First-principles data

SnGeSe2, sheet, +2% biaxial strain in its plane / DFT (PBEsol) (remark: doubtful) / ionization potential: 4.81 eV